Simulation summary

According to DFT (r2SCAN), Gd3SbO7 in Cmcm has a net magnetic moment μ of 0.00 μB/atom.
According to r²SCAN+U, Na4PuO4(OH)3·2H2O in P-1, No. 2 has a net magnetic moment μ of 0.05 μB/atom.
According to DFT (r2SCAN), ZnPt2O6 in P-31m, No. 162 has a net magnetic moment μ of 0.22 μB/atom.
According to DFT (r2SCAN), Cs2AmNb2O7 in Cmcm, No. 63 has a net magnetic moment μ of 0.00 μB/atom.
At the DFT (r2SCAN) level, BaEuCu2P2 in P-3m1, No. 164 shows a net magnetic moment μ of 1.16 μB/atom.
According to r²SCAN+U, CaNp4O12 in C2/m has a net magnetic moment μ of 0.00 μB/atom.
At the DFT (r2SCAN) level, LaCu2As2O4Te2 in C2/m, No. 12 shows a net magnetic moment μ of 0.00 μB/atom.
According to DFT (r2SCAN), NbMnSi in P4/nmm, No. 129 has a net magnetic moment μ of 0.73 μB/atom.
At the DFT (r2SCAN) level, K4NpO2(SO4)2Cl in P2/c, No. 13 shows a net magnetic moment μ of 0.11 μB/atom.
At the r²SCAN+U level, CoCrGeO6 in P42nm, No. 102 shows a net magnetic moment μ of 0.11 μB/atom.
According to r²SCAN+U, LiMn2SbO6 in R3, No. 146 has a net magnetic moment μ of 0.80 μB/atom.
At the DFT (r2SCAN) level, Nb3Ru2 in P4/mmm shows a net magnetic moment μ of 0.00 μB/atom.